First-principles data

r²SCAN+rVV10 run on hydroxylated wurtzite ZnO(0001) surface with a bridging OH density of 5.6 nm⁻², reaction O-ZnEt* + H2O2 → O-Zn(OEt)* + H2O (oxidant's insertion; following O-H* + ZnEt2 → O-ZnEt* + C2H6; the grafted Zn is bonded to one O and one OH of the surface), 1.08 nm² simulation cell (remark: not checked against measurements; a higher saddle may lie on the way; other bonds change too; the polar slab has an unscreened field; the saddle covers only a later part of the step) finished: activation barrier (from the start of the path) = 3.45 eV, transition-state energy (relative to the separated reactants) = -2.08 eV
r²SCAN+rVV10 run on hydroxylated α-Al2O3(0001), with 15.3 bridging OH per nm², reaction O-H* + (O)2GaMe* → (O)3Ga* + CH4 (later ligand exchange; following O-H* + GaMe3 → O-GaMe2* + CH4 and then O-H* + O-GaMe2* → (O)2GaMe* + CH4; the grafted Ga is bonded to two O and one OH of the surface), 1.37 nm² cell (remark: this method missed its lab check on barriers) finished: activation barrier = 1.61 eV, reverse barrier (from the adsorbed products) = 1.24 eV
HSE06-D3(BJ)//r²SCAN+rVV10 with a ωB97M-V cluster correction run on α-quartz SiO2(10-10) with a vicinal silanol density of 7.6 nm⁻², etch step (*O)3SiF + H2O(g) → (*O)2SiF(OH) + *OH (H2O breaking the Si-O back bond), lateral cell size: 1.31 nm² (remark: r2SCAN+rVV10 missed its lab check on barriers) finished: activation barrier (from the adsorbed state) = 1.71 eV, transition-state energy (relative to the separated reactants) = 0.95 eV, reverse barrier = 1.16 eV
rev-vdW-DF2//r²SCAN+rVV10 run on bare W(110), etch step CF4(g) → CF2 (on 1 W) + 2 F (each on 1 W) (CF4 breaking its C-F bond), 1.13 nm² cell (remark: not checked against measurements) finished: activation barrier (from the adsorbed state) = 1.10 eV, transition-state energy (relative to the separated reactants) = 0.97 eV, reverse barrier = 3.55 eV, overall barrier (largest rise from any state to a later one) = 1.10 eV
RPBE//r²SCAN+rVV10 run on hydroxylated bixbyite In2O3(111), with 3.4 bridging OH per nm², reaction O-H* + SiH2Cl2 → O-SiH2Cl* + HCl (first ligand exchange), computational cell spanning 1.78 nm^2 (remark: r2SCAN+rVV10 missed its lab check on barriers; a higher saddle may lie on the way; the saddle covers only part of the step) finished: activation barrier (from the adsorbed state) = 0.74 eV, transition-state energy (relative to the separated reactants) = 0.39 eV
HSE06-D3(BJ)//r²SCAN+rVV10 run on H-terminated Si(100)-(2×1) (one H per dimer atom), etch step (*Si)2SiBr2 → the surface without it + SiBr2(g) (SiBr2 leaving; once the site has reacted with 1 HBr), lateral cell size: 1.18 nm² (remark: r2SCAN+rVV10 missed its lab check on barriers; a lower path may exist; the products lie above the transition state; the saddle covers only part of the step) finished: activation barrier = 2.44 eV, overall barrier (largest rise from any state to a later one, desorption included) = 3.76 eV
r²SCAN+rVV10 run on otherwise chlorine-terminated Si(001)-2×1 surface, reaction I* + H* → HI(g) (recombinative desorption) at the two atoms of one dimer (Ge-I and Ge-H), computational cell spanning 2.36 nm^2 (remark: this method missed its lab check on barriers) finished: activation barrier = 1.72 eV, reverse barrier (from the adsorbed products) = 0.10 eV, overall barrier (largest rise from any state to a later one, desorption included) = 2.38 eV
r²SCAN+rVV10 run on fluorinated rutile SnO2(110) (9.3 F/nm²), ligand transfer F* + HBr → Br* + HF, which hands Br to a top Sn atom (originally bonded to 5 O and 1 F), in-plane supercell area: 1.29 nm2 (remark: this method missed its lab check on barriers; sensitive to the slab's thickness) finished: activation barrier (from the adsorbed state) = 0.84 eV, transition-state energy (relative to the separated reactants) = 0.50 eV, reverse barrier (from the adsorbed products) = 1.26 eV
r²SCAN+rVV10 run on clean adatom-covered Ge(111)-(2×2) surface, reaction PCl3(g) → PCl2* + Cl* (dissociative adsorption; PCl2 goes to the Ge adatom and Cl to the Ge rest atom) at an adatom and the nearest rest atom (bare Ge and bare Ge), 1.66 nm² simulation cell (remark: this method missed its lab check on barriers; a barrierless path may exist) finished: activation barrier (from the adsorbed state) = 0.69 eV, transition-state energy (relative to the separated reactants) = 0.10 eV, reverse barrier = 1.73 eV, overall barrier (largest rise from any state to a later one) = 0.69 eV
r²SCAN+rVV10 run on adsorbate-free Pt(111), reaction CoCp(CO)2 → Co(C5H5)(CO)* + CO* (dissociative adsorption), 1.07 nm² simulation cell (remark: this method missed its lab check on barriers; a structure isn't fully relaxed; its electronic state is in doubt) finished: activation barrier (from the adsorbed state) = 0.27 eV, transition-state energy (relative to the separated reactants) = -2.89 eV
r²SCAN+rVV10 run on silicon (amorphous, hydrogenated, 10 at.% H, cell formula H12Si108), reaction Si-H + NH3 → Si-NH2 + H2 of one molecule with one Si-H bond, for a typical Si–H bond of 1.5 Å, d(Si–H) = 1.50 Å and d(Si–Si) = 2.35, 2.36, 2.36 Å at the attacked Si, departing H coordinated to 1 Si (remark: barely checked against measurements; a learned potential made the glass; probably about 0.2 eV too low, to judge by coupled cluster on molecules; the highest of 2 saddles) finished: activation barrier (from the molecule's lowest state beside the bond) = 0.37 eV
r²SCAN+rVV10 run on bare MgO(100), etch step CF3I(g) → CF3 (on 2 Mg and 1 O) + I (on 2 Mg), with the surface's Mg-O parted (CF3I breaking its C-I bond), 1.41 nm² cell (remark: not checked against measurements; a lower path may exist) finished: activation barrier (from the adsorbed state) = 2.12 eV, transition-state energy (relative to the separated reactants) = 1.67 eV, reverse barrier = 3.34 eV, overall barrier (largest rise from any state to a later one) = 2.12 eV
HSE06-D3(BJ)//r²SCAN+rVV10 run on bare InAs(110), etch step CF3I(g) → CF3 (on 1 In) + I (on 1 As) (CF3I breaking its C-I bond), 1.57 nm² cell (remark: not checked against measurements) finished: activation barrier (from the adsorbed state) = 1.06 eV, transition-state energy (relative to the separated reactants) = 0.34 eV, reverse barrier = 1.12 eV
rev-vdW-DF2//r²SCAN+rVV10 run on hydroxylated monoclinic ZrO2(-111) surface bearing 4.5 bridging OH per nm², reaction O-H* + O-Zr(NEt2)3* → (O)2Zr(NEt2)2* + HNEt2 (later ligand exchange; following O-H* + Zr(NEt2)4 → O-Zr(NEt2)3* + HNEt2; the grafted Zr is bonded to two O of the surface), computational cell spanning 1.33 nm^2 (remark: r2SCAN+rVV10 missed its lab check on barriers) finished: activation barrier = 0.97 eV, reverse barrier (from the adsorbed products) = 0.38 eV
r²SCAN+rVV10 run on H-covered AlN(0001) surface, reaction N2H4(g) + H* → N2H3* + H2(g) (exchange with a surface group; the molecule's H atom bonds to the surface group's H atom, and the rest of the molecule stays on the surface) at a surface Al atom, three in four outer atoms covered by H, A = 1.00 nm² (remark: not checked against measurements) finished: activation barrier (from the adsorbed state) = 0.54 eV, transition-state energy (relative to the separated reactants) = -3.04 eV
r²SCAN+rVV10 run on otherwise H-passivated Ge(001)-2×1 surface, reaction SiHCl3(g) → SiHCl2* + Cl* (dissociative adsorption; SiHCl2 goes to the Ge atom and Cl to the Sn atom) at neighbouring atoms of two dimers in one row (bare Ge and bare Sn), 2.56 nm² simulation cell (remark: this method missed its lab check on barriers) finished: activation barrier (from the adsorbed state) = 0.43 eV, transition-state energy (relative to the separated reactants) = -0.07 eV, reverse barrier = 1.59 eV, overall barrier (largest rise from any state to a later one) = 0.43 eV
HSE06-D3(BJ)//r²SCAN+rVV10 with a CCSD(T) cluster correction run on H-covered 4H-SiC(11-20), reaction Al(CH3)3(g) + H* → Al(CH3)2* + CH4(g) (exchange with a surface group; the two bonds swap partners) at a surface Si atom, 1.07 nm² cell (remark: not checked against measurements) finished: activation barrier (from the adsorbed state) = 1.91 eV, transition-state energy (relative to the separated reactants) = 1.19 eV, reverse barrier (from the adsorbed products) = 1.66 eV, overall barrier (largest rise from any state to a later one, desorption included) = 1.91 eV
r²SCAN+rVV10 run on adsorbate-free monoclinic HfO2(-111), reaction SiH2(NEt2)2 → SiH2(NEt2)* + NEt2* (dissociative adsorption), 1.31 nm² simulation cell (remark: this method missed its lab check on barriers; a higher saddle may lie on the way) finished: activation barrier (from the adsorbed state) = 0.16 eV, transition-state energy (relative to the separated reactants) = -1.80 eV, reverse barrier = 0.03 eV, overall barrier (largest rise from any state to a later one) = 0.16 eV
HSE06-D3(BJ)//r²SCAN+rVV10 with a ωB97M-V cluster correction run on β-Si3N4(0001) with 6.0 OH and 6.0 NH per nm², etch step (*N)2(*NH)Si(OH) + HF(g) + HF(g) → (*N)(*NH)SiF(OH) + *NH + HF(g) (HF breaking the Si-N back bond (to *N), with a second HF as the proton's relay), 1.50 nm² cell (remark: r2SCAN+rVV10 missed its lab check on barriers; a higher saddle may lie on the way; the saddle may be that of another motion; the surface is metastable, as it has a lower form) finished: activation barrier (from the adsorbed state) = 1.30 eV, transition-state energy (relative to the separated reactants) = 0.23 eV, reverse barrier (from the adsorbed products) = 0.77 eV
r²SCAN+rVV10 run on bare Ti(0001), reaction SiH2Cl2 → SiH2Cl* + Cl* (dissociative adsorption), 1.19 nm² cell (remark: this method missed its lab check on barriers; no saddle was found; r2SCAN+rVV10's magnetism here may be an artefact) finished: activation barrier (from the start of the path) = 0.00 eV
r²SCAN+rVV10 run on unpassivated InP(110) surface, etch step *InF + HF(g) → *InF-F + H (on 1 P), where F is shared with In (HF splitting its H-F bond; once the site has reacted with 1 HF), in-plane supercell area: 1.47 nm2 (remark: not checked against measurements; a barrierless path may exist; a higher saddle may lie on the way; a lower path may exist) finished: activation barrier (from the adsorbed state) = 0.72 eV, transition-state energy (relative to the separated reactants) = -0.50 eV, reverse barrier (from an intermediate) = 0.38 eV
HSE06-D3(BJ)//r²SCAN+rVV10 run on LiF surface with (100) orientation, ligand transfer F* + SiF3Cl → Cl* + SiF4, which hands Cl to a top Li atom (originally bonded to 5 F), in-plane supercell area: 1.18 nm2 (remark: r2SCAN+rVV10 missed its lab check on barriers; a lower path may exist) finished: activation barrier (from the adsorbed state) = 0.62 eV, transition-state energy (relative to the separated reactants) = 0.13 eV, reverse barrier (from the adsorbed products) = 0.86 eV, overall barrier (largest rise from any state to a later one, desorption included) = 0.62 eV
RPBE//r²SCAN+rVV10 run on (2×2) N-adatom reconstruction of InN(0001) (otherwise H-covered), reaction SiH3* + H* → SiH4(g) (recombinative desorption) at an adatom and the nearest rest atom (N-SiH3 and In-H), 1.30 nm² simulation cell (remark: r2SCAN+rVV10 missed its lab check on barriers; the reference surface relaxed to a lower form) finished: activation barrier = 2.47 eV, reverse barrier (from the adsorbed products) = 0.01 eV
RPBE//r²SCAN+rVV10 run on adsorbate-free Cu(100), reaction Ti(NMe2)4 → Ti(NMe2)3* + NMe2* (dissociative adsorption), 1.01 nm² simulation cell (remark: r2SCAN+rVV10 missed its lab check on barriers; crowded by its periodic images) finished: activation barrier (from the adsorbed state) = 0.51 eV, transition-state energy (relative to the separated reactants) = 2.24 eV, reverse barrier = 0.13 eV, overall barrier (largest rise from any state to a later one) = 2.24 eV